Calculated properties

r²SCAN gives Ba4Mg3Al in No. 123 a volume of 40.3 Å³/atom. PET-OMat-S (machine-learned potential) gives Sc5BiSiSe3S2 in No. 8 a volume of 21.7 Å³/atom. PET-OMAD-S (machine-learned potential) gives Ba2NiPtS6 in No. 156 a volume of 21.7 Å³/atom. GGA-PBEsol gives RbAu2As in No. 63 a volume of 30.3 Å³/atom. GGA-PBEsol gives FeIr3 in No. 221 (under uniaxial strain of +1.5% in the [110] direction) a volume of 13.5 Å³/atom. HSE06+D3 gives Ga8TeSe4S3 in P3m1 a volume of 24.6 Å³/atom. GGA-PBEsol predicts that PdFeO2 in R-3m (remark: doubtful) has a volume of 10.2 Å³/atom. r²SCAN predicts that WIrO4 in No. 65 (-0.5% (100) biaxial strain) has a volume of 11.1 Å³/atom.